Simulation summary

According to vdW-DF-C09, LiCuCl3 in Cmc21 (remark: doubtful: it includes the strain energy of another functional's geometry) has an energy of formation of -1.31 eV/atom.

According to DFT (PBEsol), Lu₄ZrAg₅ in P4/mmm, no. 123 (on the lattice of Sc4ZrAg5) has a density of states within about 0.2 eV of the Fermi level of 0.716 states/eV per atom, a shear modulus (Hill average) of 38.41 GPa, a Young's modulus (Hill average) of 104.9 GPa, an elastic constant C11 of 158.3 GPa, an elastic constant C12 of 113.2 GPa and an elastic constant C13 of 118.6 GPa.

At the N12 level, Co₂Ru₄Ni₆Cu₃ in C2/m, no. 12 shows a net moment of 0.12 μB/atom.

According to SevenNet-0 (machine-learned potential), RhCo₅Ni₄ in P3m1, no. 156 has a lowest optical phonon at the zone centre (negative if imaginary) of 37.30 cm⁻¹.

At the DFT (PBEsol) level, PdS5 in C2/m (remark: doubtful: the gap is so narrow that the bands may be inverted) shows a hole mass (harmonic mean over directions) of 0.200 m_e.

According to MACE-MPA-0 (machine-learned potential), Re₄Fe₇RhSi₄ in P-43m, no. 215 (remark: without LO-TO splitting) has a top optical phonon of 347 cm-1.

At the DFT (PBEsol) level, Pt₅AgSe in P4/mmm, no. 123 shows a volume of 16.2 Å³/atom.

At the MACE-MPA-0 (machine-learned potential) level, Pt₄Cu₂Se₃S₃ in P3m1, no. 156 (remark: without LO-TO splitting) shows a top optical phonon of 315 cm-1.